With WC, we obtain for Sn3Pb3Si2 (P3m1, #156) a DOS within ~0.2 eV of EF of 0.230 states/eV per atom. With TM, we obtain for ordered In0.75Ga0.25 (Pm-3m, #221) an E_form of 0.03 eV atom⁻¹. Calculations on La2Y2BiSb (Imma, #74) with DFT-HSE06 yield a calculated VBM–CBM gap of 0.00 eV. With DFT-PBEsol, we obtain for ZrNiAgAl (P-6m2, #187) a bulk elastic modulus of 141 GPa. With v2-sregTM, we obtain for FeSi2 (Fmmm, #69) a magnetic moment per atom of 0.00 μ_B/atom. With DFT-PBEsol, we obtain for Nb5Hf (C2/m) (-1% uniaxial strain along [100]) an atomic volume of 18.1 Å3/atom. Calculations on Ti3Nb3Si4 (Amm2, #38) with DFT-r2SCAN yield an atomic volume of 15.5 Å3/atom. Calculations on Au2S (Pn-3m, #224) (uniaxial strain ε = -0.8% along [111]) with DFT-HSE06 yield a calculated VBM–CBM gap of 3.00 eV.